Simulation summary

Task: estimate the r2SCAN result for an O atom (bonded to 1 In, 1 Ga and 1 Zn; 3.32 Å from the defect) at interstitial H (charge +1; as a hydroxyl; nearest metals Ga at 2.2 Å, Zn at 2.3 Å, Zn at 2.4 Å, In at 3.1 Å and Ga at 3.1 Å) in low-density a-InGaZnO4 (ρ = 4.75 g/cm³) (remark: not checked against measurements; a learned potential made the glass; includes a lasting rearrangement of the glass; without the cell's charged background, about 0.2 eV higher per unit of positive charge; with the core hole its sign may differ).
Answer: initial-state O 1s binding-energy shift (relative to its element's mean in the defect-free film) 0.36 eV and initial-state O 1s binding-energy shift (relative to the same atom without the defect) -0.06 eV